formula  symmetry  system  theory  ΔE vs. the undeformed cell [meV atom⁻¹]  average in-plane stress (tensile positive) [GPa]
SnGeO4  Cmmm  +3% biaxial strain in the (001) plane  PBEsol  18.34  8.782